Computed values

At the LDA level, tetragonal AgPdLu2 (space group P4/mmm) (remark: doubtful) shows a DOS near EF (about ±0.2 eV) of 0.579 states/eV per atom and a Fermi-surface average of vF of 6.474 10⁵ m/s.
At the PBE0-1/3 level, cubic VRhBa2O6 (space group Fm-3m) shows a V/N of 12 A^3/atom.
At the EV93 level, tetragonal ZrHf2C2N (space group I4mm) shows a calculated E_gap of 0.0 eV.
According to PET-MAD-S 1.6 (machine-learned potential), tetragonal Sn2Al4TeS (space group I-4) has a V/N of 27 A^3/atom.
According to optPBE-vdW, BaSrW2O8 (space group I-4) has a V/N of 16 A^3/atom.
According to r²SCAN+SOC, tetragonal CuLaAg (space group P4/nmm) has a V/N of 23 A^3/atom.
At the SCAN level, tetragonal NiCaCN (space group P4/nmm) shows a V/N of 11 A^3/atom.
At the PET-MAD-S 1.6+D3(BJ) (machine-learned potential) level, cubic TiMgF6 (space group Fm-3m) shows a bulk modulus B of 83 GPa.
At the HSE06+D3(BJ) level, Nb3Te2 (space group I4/mmm) shows a calculated E_gap of 0.0 eV.
According to r²SCAN, scheelite-type WBaO4 (at p = 1.5 GPa) has a volume strain εV of -2.240 %.
At the PET-OMat-S (machine-learned potential) level, Zr3Ti6CN2 (space group C2/m) shows a V/N of 15 A^3/atom.
According to HSEsol+SOC, monoclinic SnSi2Ge3N8 (space group Pm) has a V/N of 12 A^3/atom.
At the LAK level, BaCaZn2Ge2 (space group P-3m1) shows a DOS near EF (about ±0.2 eV) of 0.152 states/eV per atom.
At the r²SCAN+SOC level, trigonal PbBe3S3Se (space group P3m1) (remark: doubtful: the gap is so narrow that the bands may be inverted) shows a hole effective mass (harmonic mean over directions) of 0.532 m₀.
At the PBEsol+D3(BJ) level, cubic MgO2 (space group Pa-3) ((001)-plane biaxial strain: -1.5%) shows a static k value of 6.
At the PBE0 level, triclinic AuLa3S6 (space group P-1) ((001)-plane biaxial strain: -3.6%) (remark: without LO-TO splitting) shows a maximum zone-center phonon frequency (no LO-TO splitting) of 374 cm⁻¹.
According to PET-OMat-S (machine-learned potential), monoclinic InZnAgS3 (space group Cm) (in the AgCdInS3 lattice) (remark: without LO-TO splitting) has a maximum zone-center phonon frequency (no LO-TO splitting) of 295 cm⁻¹.
At the LDA level, hexagonal SnGe (space group P-6m2) ([0001] axis strained uniaxially by -2%) shows a V/N of 28 A^3/atom.
According to PET-OMat-S+D3(BJ) (machine-learned potential), MgCd2SeSTe (space group Cm) (+3% biaxial strain in the (001) plane, other dimensions held) (remark: without LO-TO splitting) has a maximum zone-center phonon frequency (no LO-TO splitting) of 305 cm⁻¹.
According to r²SCAN+D3(BJ)-ATM, scheelite-type VLuO4 has a static k value of 16.
According to PBEsol, rhombohedral Al2In3P2Sb3 (space group R3m) ([1-100] axis strained uniaxially by +1.5%) has a V/N of 29 A^3/atom.
At the SOGGA11 level, monoclinic SnIrS (space group P21/c) shows an electron band mass of 1.61 m₀.
At the r²SCAN level, orthorhombic Ti2CuCo (space group Imm2) (in the CoCuAl2 lattice) (remark: without LO-TO splitting) shows a maximum zone-center phonon frequency (no LO-TO splitting) of 362 cm⁻¹.
At the r²SCAN level, rhombohedral RuLaBa2O6 (space group R-3) ([0001] axis strained uniaxially by +2%) (remark: not the ground state; without LO-TO splitting) shows a maximum zone-center phonon frequency (no LO-TO splitting) of 739 cm⁻¹.
At the r²SCAN level, cubic TaAlO4 (space group F-43m) (in the GaTaO4 lattice) shows a calculated smallest direct gap of 5.479 eV.
According to GW (G₀W₀@PBEsol), tetragonal Zn2SnCdTe4 (space group I-4) has a calculated E_gap of 0.8 eV.
At the r²SCAN+D3(BJ)-ATM level, Sc2Se (space group P63mc) (on the lattice of Sc2S) shows a DOS near EF (about ±0.2 eV) of 0.872 states/eV per atom.
According to DD-PBE0, AlBNP (space group P3m1) (-2% uniaxial strain along [1-100]) has a calculated smallest direct gap of 2.092 eV.
According to AM05, tetragonal AlNiSc2 (space group P4/mmm) has a ΔHf of -0.5 eV/atom.
At the vdW-DF2 level, tetragonal Ru2Sc3Mg (space group P4/mmm) shows a ΔHf of -0.5 eV/atom.
At the r²SCAN level, MoSnPb (space group Ima2) shows an avg. distance from Pb to its 15 NNs of 3.344 angstrom.
According to PBEsol, hexagonal Cu2V (space group P6/mmm) has a ρ × λ (directional average) of 16.20 10⁻¹⁶ Ω m², a basal-plane ρλ of 33.64 10⁻¹⁶ Ω m², a ρλ figure of merit for c-axis transport of 7.954 10⁻¹⁶ Ω m², a VRH Poisson's ratio of 0.296, a speed of sound (longitudinal, polycrystalline) of 6.067 km/s and a transverse sound velocity vt of the polycrystalline aggregate of 3.265 km/s.